Simulation summary

We ran LDA on Al2NP [R3m, rhombohedral] and found that its bulk modulus K is 116 GPa.

When NbC [Fm-3m] (on the lattice of HfC) is calculated with PBE, the bulk modulus K is 184 GPa. Measurements on unstrained NbC (Fm-3m) find a bulk modulus of 296 GPa.

We ran AM05 on B2 W0.5Mo0.5 (initial symmetry P4/mmm) and found that its bulk modulus K is 307 GPa.

When ordered LaAl1.5In0.5 [Pmm2, orthorhombic] is calculated with PET-OMat-S (machine-learned potential), the bulk modulus K is 53 GPa.

When AlB6N4P3 [Cm] is calculated with PET-MAD-S 1.6 (machine-learned potential) (remark: doubtful: it relaxed to a cell whose proportions differ from the given one's by over 8%), the bulk modulus K is 120 GPa.

We ran PET-OMAD-S+D3(BJ) (machine-learned potential) on SbSe3Sr [R-3, rhombohedral] and found that its bulk modulus K is 25 GPa.

We ran PBE on B1 PSc and found that its bulk modulus K is 98 GPa.

When NiO [R-3m, rhombohedral] is calculated with SevenNet-l3i5 (machine-learned potential), the bulk modulus K is 159 GPa. In experiments on NiO (R-3m), the bulk modulus is 173.3 GPa (trigonal, single crystal, 296 K, adiabatic, Hill average, ultrasonic pulse).

When c-O2Zr is calculated with r2SCAN, the bulk modulus K is 257 GPa. When O2Zr (cubic, Fm-3m) is measured, the bulk modulus is 239 GPa (film, nanostructure, nanocrystalline, 5-10 nm grains, stabilizer-free, derived from indentation, nanoindentation).

When KHgSb [P63/mmc] is calculated with PBEsol, the bulk modulus K is 25 GPa.

We ran PBEsol on Mg2S3SeZn2 [P3m1, trigonal] (at the lattice parameters of Cd2Zn2S3Se) and found that its bulk modulus K is 52 GPa.

We ran PBEsol on AsGa4PSb2 [Pm, monoclinic] and found that its bulk modulus K is 61 GPa.